Simulation summary

InSn (space group P4/mmm), -1% uniaxial strain along [100] by r2SCAN+SOC → theoretical band gap 0.00 eV; vs measured: unstrained InSn (phase not stated): band gap 0 eV (a metal, no gap)